Computed values

HSE06+D3 run on GeCl2Br2 in C2/c, at 4.5 GPa finished: calculated Eg^dir = 4.527 eV